DFT results

Calculations on the 121Sb Mössbauer spectrum of rhombohedral CmSb5O12 (#166) with DFT-r2SCAN yield an average isomer shift relative to InSb of 3.40 mm/s.

With r2SCAN+rVV10, we obtain for the 121Sb Mössbauer spectrum of triclinic C6H18CoHgN4S5Sb2 (#2) an average isomer shift relative to InSb of -3.91 mm/s.

With r2SCAN+rVV10, we obtain for the 121Sb Mössbauer spectrum of monoclinic Ba5Sb8S17 (#15) an average isomer shift relative to InSb of -5.01 mm/s.

Calculations on the 121Sb Mössbauer spectrum of monoclinic AuSb2As (#8) with DFT-r2SCAN yield an average isomer shift relative to InSb of -2.54 mm/s.

Calculations on the 121Sb Mössbauer spectrum of tetragonal Sr2RhPd3Sb4 (#115) with DFT-r2SCAN yield an average isomer shift relative to InSb of 0.43 mm/s.

With DFT-r2SCAN, we obtain for the 121Sb Mössbauer spectrum of Ca2NiIr3Sb4 (P-4m2) an average isomer shift relative to InSb of 2.19 mm/s.

Calculations on the 121Sb Mössbauer spectrum of tetragonal LiCeSb2 (#129) with r2SCAN+rVV10 yield an average isomer shift relative to InSb of 0.20 mm/s.

With r2SCAN+rVV10, we obtain for the 121Sb Mössbauer spectrum of Rb2Sb3 (Fmmm) an average isomer shift relative to InSb of -1.13 mm/s.

Calculations on the 121Sb Mössbauer spectrum of C6H18FeHgN4S5Sb2 (P-1) with r2SCAN+rVV10 yield an average isomer shift relative to InSb of -3.86 mm/s.

With r2SCAN+rVV10, we obtain for the 121Sb Mössbauer spectrum of tetragonal Sr7Sb3O2 (#139) an average isomer shift relative to InSb of 1.68 mm/s.

Calculations on the 121Sb Mössbauer spectrum of tetragonal Zr4Si3Sb5 (#115) with DFT-r2SCAN yield an average isomer shift relative to InSb of 0.52 mm/s.

Calculations on the 121Sb Mössbauer spectrum of NiRu3Sb12 (R-3) with r2SCAN+rVV10 yield an average isomer shift relative to InSb of -0.61 mm/s.

Calculations on the 121Sb Mössbauer spectrum of rhombohedral YSb5O12 (#166) with DFT-r2SCAN yield an average isomer shift relative to InSb of 3.39 mm/s.

With r2SCAN+rVV10, we obtain for the 121Sb Mössbauer spectrum of BaSb2Cl12 (P1) an average isomer shift relative to InSb of 4.50 mm/s.

With r2SCAN+rVV10, we obtain for the 121Sb Mössbauer spectrum of tetragonal Sr2La4Sb3O2 (#139) an average isomer shift relative to InSb of 1.53 mm/s.

With r2SCAN+rVV10, we obtain for the 121Sb Mössbauer spectrum of Sr2PdAu3Sb4 (P-4m2) an average isomer shift relative to InSb of -0.66 mm/s.